Computed values

Ag2AuCoO4 in Pm
functional: DFT (PBEsol)
formation energy: -0.22 eV per atom

HfAuCl6 in P-1
functional: DFT (r2SCAN)
remark: doubtful: it includes the strain energy of another functional's geometry
formation energy: -1.37 eV per atom

TaRu2Al in I-4m2
functional: DFT (r2SCAN)
formation energy: -0.44 eV per atom

TiVCN in No. 10
functional: DFT (PBEsol)
formation energy: -1.17 eV per atom